We ran r2SCAN with independent particles and HSE06's gap, where absorption reaches 1 per μm on tetragonal ordered K2Se0.5S0.5 (P4/mmm, No. 123) and found that its photon energy at which absorption reaches 1 per μm is 3.30 eV.
When CaTi2O4 (C2/m) is calculated with r2SCAN+rVV10, the density is 3.94 g/cm³, the energy above competing phases is 117 meV/atom, the cohesive energy is 6.56 eV/atom and the states at Fermi level is 0.29 per eV per atom.
When tetragonal ordered Na0.25Li0.75F (I4/mmm, No. 139) is calculated with r2SCAN+U, the formation energy is -3.1 eV/atom.
We ran PBEsol on tetragonal CaNiPF (P4/nmm, No. 129) and found that its phonon-limited resistivity at 300 K is 36 μΩ cm.
We ran r2SCAN on hexagonal LaRhP (P6_3/mmc, No. 194) and found that its formation energy is -1.4 eV/atom.
When triclinic Li2Si6O13 (P-1, No. 2) is calculated with r2SCAN+rVV10 (remark: without LO-TO splitting), the highest zone-center phonon frequency is 1207 cm-1.
We ran HSE06 on monoclinic Ag4CuI4Br (P2_1, No. 4) and found that its calculated least direct gap is 2.39 eV.
When monoclinic BiSbF6 (Pm, No. 6) is calculated with an optimally tuned hybrid with spin-orbit coupling, the calculated band gap is 6.2 eV.